| formula | system | theory | remark | ¹¹⁵In quadrupole coupling C_Q (eQV_zz/h) [MHz] | ηQ |
|---|---|---|---|---|---|
| amorphous InGaZnO4 | In atom (bonded to 6 O; 2.65 Å from the defect) at interstitial H (charge +1; as a hydroxyl; nearest metals In at 2.4 Å, In at 2.7 Å, Zn at 2.8 Å, Ga at 2.8 Å and In at 2.9 Å) | r²SCAN | such values missed their lab check, which had only other elements; a learned potential made the glass | 148 | 0.64 |